First-principles data

r2SCAN ΔSCF on r2SCAN+rVV10 geometries run on amorphous Al2O3 with 7.2 OH per nm², Ti atom (bonded to 4 O, and to O of the surface) of intact adsorbed Ti(OiPr)4, coverage 0.45 per nm² (remark: its lab check passed, but had no case like this; one small patch, and a learned potential made the glass; the surface is metastable, as it has a lower form; its calibration, in a metal, may not carry over; a bond of the surface opens; less sure, as electrons probably drifted into a level that the hole pulls down; less sure for a transition metal in a compound) finished: Ti 2p3/2 BE (vs. E_vac of the adsorbate-free surface, one-point calibration to experiment) = 463.14 eV